Computed values

With rev-vdW-DF2, we obtain for BH2I adsorbed on the Mo (111) facet (remark: this method missed its lab check on binding energies; some starts fell apart, so it may be short-lived) a harmonic free energy of adsorption at 10 Pa (200 °C) of 0.49 eV, a harmonic free energy of adsorption at 10 Pa (300 °C) of 0.72 eV and a harmonic free energy of adsorption at 10 Pa (400 °C) of 0.93 eV.
Calculations on interstitial oxygen near the interfaces of SiO2 on the polar basal faces of 4H-SiC (0.6 Å into the amorphous SiO2 from interface 2, the C face, (000-1), of 4H-SiC against SiO2, bonded to 1 C + 2 Si at charge +2, bonded to 2 Si at charge -2) with HISS (remark: one site in one model; one charge is only metastable; its depth differs with its charge; the same calculation in HSE06 missed its lab check) yield a transition level above valence band of 4H-SiC (+2/0) of -0.01 eV.
Calculations on a Ga atom (with a share of the trapped electrons; neighbours O at 1.79, 1.97 and 1.99 Å; nearest metal Ga at 2.44 Å; 1.23 Å from the defect) at an O vacancy (charge 0; the missing O was bonded to 2 Ga and 1 Zn; nearest metals Ga at 1.2 Å, Ga at 1.5 Å, Zn at 2.7 Å, Ga at 3.5 Å and Zn at 3.6 Å) in amorphous Ga-Zn-O with Ga:Zn = 2:1 with HSE06 ΔSCF on r²SCAN geometries (remark: not checked against measurements; a learned potential made the glass; includes a lasting rearrangement of the glass) yield a core-level Ga 2p binding-energy shift (relative to its element's mean in the defect-free film) of -0.32 eV.
Calculations on dissolved V in Mo3Si in No. 223 (Δμ_i ≤ 0 and vacancy E_f ≥ 0 as the only bounds on the rich limits, no limits from other compounds) with optB86b-vdW on r²SCAN geometries (remark: not checked against measurements) yield an equilibrium activation energy of diffusion as an interstitial, from its most stable site (Mo-rich) of 7.17 eV and an equilibrium activation energy of diffusion as an interstitial, from its most stable site (Si-rich) of 7.58 eV.
Calculations on an ordered monolayer of the phosphonic acid C4H11O3P (R-PO(OH)2 → RPO3H* + ½ H2, R = butyl) on bare (111)-oriented aluminum surface with r²SCAN+rVV10 on rev-vdW-DF2 geometries (remark: not checked against measurements; a thicker slab binds a little more weakly; a small difference, which magnifies errors) yield a reaction energy per added molecule (on going from 3.63 to 4.15 per nm², negative if favourable) of -3.0 eV and a reaction energy per added molecule (on going from 4.15 to 4.84 per nm², negative if favourable) of -2.5 eV.
With a mean-field microkinetic model on optB88-vdW//rev-vdW-DF2 (worse than guessing on published processes), we obtain for thermal (non-plasma) ALD of TaN on N-terminated ε-phase TaN(10-11) using Ta(CH3)3Cl2 and then N2H4 (doses: 10 Pa for 2 s then 100 Pa for 10 s, with 5 s purges) (remark: this model missed its lab check; the model lacks some of a nitride's states, so a lack of growth may be false; growth from the precursor alone may be false; the model has no sink for the precursor's carbon, so any that stays limits growth; self-limited growth, off the film's composition, with solid C favoured) a net N growth per cycle (400 °C) of 2.0 atoms/nm² and a net Ta growth per cycle (400 °C) of 1.3 atoms/nm².
Calculations on an N atom (in C8H25N4Sn; bonded to H, 2 C and Sn; donating an H bond to O) of reacted Sn(NMe2)4 (turned into C8H25N4Sn (with H from the slab, on Hf and N)) on HfO2(001) (monoclinic, aminated, 3.8 bridging NH2 + 3.8 bridging OH per nm²) (0.95 nm⁻² coverage) with r²SCAN ΔSCF on r²SCAN+rVV10 geometries (remark: its lab check passed, but had no case like this; the surface is metastable, as it has a lower form; other products may be lower) yield a core-level N 1s binding energy (from the vacuum level of the adsorbate-free surface, calibrated to one measured line) of 404.35 eV.
Calculations on the reaction Sn* + F* + H(Me2amd)(g) → Sn(Me2amd)* + HF(g) (Me2amd = N,N'-dimethylacetamidinate) at a top Sn atom (originally bonded to 5 O and 1 F) on fluorinated rutile SnO2(110) (9.3 F/nm²) (simulation cell with a 1.29 nm² cross-section parallel to the surface) with rev-vdW-DF2//r²SCAN+rVV10 (remark: not checked against measurements; sensitive to the slab's thickness) yield a reaction energy of the ligand's uptake of -0.21 eV.
Calculations on an O atom (bonded to 2 Al at 1.70 to 1.72 Å with an angle of 142°; 3.1 Å from the defect's centre; 2.7 Å into the amorphous Al2O3 from the electrode's outer plane) at Si on Mo's site (0.3 Å into the electrode from the electrode's outer plane) in a stack of amorphous Al2O3 between Mo(110) electrodes with 6.2 more O per nm² with LAK ΔSCF on r²SCAN geometries (remark: atoms' shifts narrowly missed their lab check; one small model of the interface; the stack has a lower, rebuilt form; the shift's zero is unsure by a few tenths of an eV) yield a core-level O 1s binding-energy shift (relative to the mean line 3 to 5.5 Å from the metal in the amorphous Al2O3 without the defect) of -1.68 eV.
With HSE06, we obtain for N substituting for O near the a-Al2O3/a-In3GaZn2O8 interface (a-Al2O3 side, 0.2 Å from interface 1, site with 3 Al nearest neighbors) (remark: one site in one model; a metastable level; this method missed its lab check) a transition level above valence band of amorphous In3GaZn2O8 (+1/0) of 1.67 eV, a transition level below conduction band of amorphous In3GaZn2O8 (+1/0) of 0.59 eV, a transition level above valence band of amorphous Al2O3 (+1/0) of 1.51 eV, a transition level below conduction band of amorphous Al2O3 (+1/0) of 3.93 eV, a transition level above valence band of amorphous In3GaZn2O8 (0/-1) of 1.39 eV and a transition level below conduction band of amorphous In3GaZn2O8 (0/-1) of 0.87 eV.
Calculations on the reaction Ru(tmm)(CO)3* → Ru(CO)3* + tmm* on Al-terminated RuAl(100) precovered with 6.2 CH3 per nm² (1.61 nm² cell, tmm: trimethylenemethane) with harmonic transition-state theory on RPBE//rev-vdW-DF2 (remark: a lower path may have been missed; DFT didn't follow the whole path; the saddle is mainly another motion than the bond's breaking; may be too fast, as any rise to the separated fragments isn't counted) yield a log10 of the reaction probability per collision from the gas (300 °C, if the layer doesn't block it) of -40.0.
Calculations on the reaction NH3(g) → NH2* + H* (dissociative adsorption; NH2 goes to the Al atom and H to the As atom) at two bonded surface atoms (bare Al and bare As) on bare AlAs(110) (calculated in a cell of 1.36 square nanometers) with transition-state theory on RPBE//r²SCAN+rVV10 (remark: r2SCAN+rVV10 missed its lab check on barriers) yield a log10 of the rate of crossing the barrier in s⁻¹ (from the gas at 1 Torr, per free site, 550 °C) of -0.5, a log10 of the rate of crossing the barrier in s⁻¹ (from the gas at 1 Torr, per free site, 700 °C) of 0.1, a log10 of the rate constant of crossing the barrier in s⁻¹ (from the adsorbed state, 400 °C) of 1.5, a log10 of the rate constant of crossing the barrier in s⁻¹ (from the adsorbed state, 550 °C) of 3.7 and a log10 of the rate constant of crossing the barrier in s⁻¹ (from the adsorbed state, 700 °C) of 5.2.
With PBEsol, we obtain for a lone W adatom on the Ga-alloyed Cu(100) surface, with Ga in 25% of top-layer sites (remark: the same calculation in r2SCAN+rVV10 missed its lab check on metal adatoms; the adatom is metastable, as it's lower once it enters or rearranges the surface; functionals disagree on its spin; the added element's arrangement is assumed) an adsorption energy from the free atom (negative if bound) of -4.142 eV.
With r²SCAN ΔSCF on HSE06 geometries, we obtain for a Si atom (bonded to 1 N at 1.71 Å and 3 Si at 2.30 to 2.39 Å; bonded to the added N; 0.8 Å into the Si from the interface) at a Si dangling bond (backed by three Si, a centre of the Pb family) with added NH2 (charge 0; 0.1 Å into the amorphous SiO2 from the interface) in a stack of SiO2/Si(001) (model 3) (remark: atoms' shifts narrowly missed their lab check; one small model of the interface; the frozen core made Si's shifts 12% too large in test molecules) a core-level Si 2p binding-energy shift (relative to the same atom without the defect) of 0.26 eV.
With ωB97M-V//ωB97X-D3(BJ), we obtain for the gas-phase protolysis WH2Cp2 + CH3SH → WH2(CH3S)Cp + CpH (remark: this method missed its lab check on transition metals' reaction enthalpies) a reaction enthalpy at 298 K of 157.6 kJ/mol, a Gibbs energy of reaction at 100 °C and 1 bar of 148.5 kJ/mol, a Gibbs energy of reaction at 200 °C and 1 bar of 146.1 kJ/mol, a Gibbs energy of reaction at 300 °C and 1 bar of 143.7 kJ/mol and a Gibbs energy of reaction at 400 °C and 1 bar of 141.3 kJ/mol.
Calculations on the etch step (*O)2(*SiCl)SiCl + Cl2(g) → (*O)2SiCl2 + *SiCl2 (Cl2 breaking the Si-Si dimer bond; O inserted in two of its back bonds) on Cl-terminated Si(100)-(2×1) (one Cl per dimer atom) (computational cell spanning 1.18 nm² in the surface plane) with transition-state theory on HSE06-D3(BJ)//r²SCAN+rVV10 with a CCSD(T) cluster correction (remark: r2SCAN+rVV10 missed its lab check on barriers; a lower path may exist) yield a log10 of the rate of crossing the barrier in s⁻¹ (from the gas at 1 Torr, per free site, 25 °C) of -16.0, a log10 of the rate of crossing the barrier in s⁻¹ (from the gas at 1 Torr, per free site, 250 °C) of -8.1, a log10 of the rate of crossing the barrier in s⁻¹ (from the gas at 1 Torr, per free site, 600 °C) of -3.8, a log10 of the rate constant of crossing the barrier in s⁻¹ (from the adsorbed state, 25 °C) of -9.0 and a log10 of the rate constant of crossing the barrier in s⁻¹ (from the adsorbed state, 250 °C) of -0.3.
Calculations on the aqueous cleavage of the Ti-N bond of TiF3-NHTi(OH)3 (a cluster model of the oxidised surface of a nitride of Ti) by HO2⁻ (keeping its O-O bond) (3 further explicit waters, etchant at 1 mol/L, a path on which the metal first binds the new group) with ωB97M-V/SMD//B3LYP-D4 (remark: this method missed its lab check; includes the metal's uptake of water; the metal may hold too few waters; forms with a further bridge, which can be much lower, were left out) yield a Gibbs energy of the third intermediate relative to the separated reactants (with the bond whole and a new group other than water on the metal, 25 °C) of -167.7 kJ/mol, a Gibbs energy of the fourth transition state relative to the separated reactants (Ti-N breaks, 25 °C) of -142.7 kJ/mol and a Gibbs energy of the product complex relative to the separated reactants (25 °C) of -219.7 kJ/mol.
Calculations on the etch step (*Ge)2(*GeH)GeCl + HF(g) → (*Ge)2GeClF + *GeH2 (HF breaking the Ge-Ge dimer bond) on H-terminated Ge(100)-(2×1) (one H per dimer atom) (computational cell spanning 1.28 nm² in the surface plane) with HSE06-D3(BJ)//r²SCAN+rVV10 with a ωB97M-V cluster correction (remark: r2SCAN+rVV10 missed its lab check on barriers) yield an activation barrier (from the adsorbed state) of 1.63 eV, a transition-state energy (relative to the separated reactants) of 1.31 eV and a reverse barrier of 1.79 eV.
With RPBE, we obtain for Sb at the coincidence-site interface joining Mo(110) to TiN(001) (0.84 nm² of interface per solute atom, surface cell ratio 12:10, relative rotation 26.2°, residual TiN strain -1.9% / -4.1%) (remark: not checked against measurements; an idealized interface, with no sites tried inside the TiN) a segregation energy from a substitutional site in bulk Mo (negative if bound) (most stable site) of -0.81 eV.
With r²SCAN+rVV10//rev-vdW-DF2, we obtain for the reaction Ir(MeCp)(chd)* → Ir(MeCp)* + chd* on Ir(211) precovered with 7.7 O per nm² (1.82 nm² cell, chd: 1,3-cyclohexadiene) (remark: the same calculation in rev-vdW-DF2 missed its lab check on clean surfaces' barriers; the barrier may be far too high, as the path may not begin at the reactant's lowest pose; DFT didn't follow the whole path; it binds differently on the clean surface; the clean surface's value is doubtful) an energy of the transition state less that on the clean surface, both relative to the gas of 3.32 eV.
Calculations on the Si2H6* → SiH3SiH2* + H* step on Si-terminated NbSi2(10-12) at a CH3 precoverage of 7.8 nm⁻² (1.53 nm² of surface per periodic cell) with RPBE//rev-vdW-DF2 (remark: the surface itself rearranges; the layer rearranges into a higher form than its reference, and a lower one may exist; may include a further rebuilding of the surface; only an estimate, as no saddle converged; it binds differently on the clean surface) yield an energy of the transition state less that on the clean surface, both relative to the gas of 1.20 eV.
Calculations on an O atom (bonded to 1 In and 3 Zn at 1.94 to 2.19 Å) in a-In–Ga–Zn–O with cation ratio In:Ga:Zn = 2:1:3 (undefected host, quenched structure no. 3) with r2SCAN (remark: such values missed their lab check; a learned potential made the glass) yield a quadrupole coupling C_Q of ¹⁷O of 1.42 MHz and a field-gradient asymmetry η of 0.63.
Calculations on layered hexagonal (held flat) AlN with Ga on 8.33% of the cation sites and Y on 8.33% of the cation sites (stress-free, one quasi-random Al40Ga4Y4N48 cell) with HSE06 on r²SCAN+rVV10 geometries (remark: not checked against measurements) yield an energy relative to the wurtzite phase of 242.8 meV per formula unit.
With r2SCAN, we obtain for interstitial N next to a vacancy of Si in HfSi2 in Cmcm (vacancy on the 4c Si site whose nearest neighbor is Si at 2.58 Å, in a hole beside the vacant site) a relaxation volume (216-site supercell) of 6.5 Å³, a distance from the defect atom to the nearest Si atom of 1.86 Å, a distance from the N defect atom to the center of the vacant site of 2.01 Å and a Bader charge of the N defect atom of -2.10 e.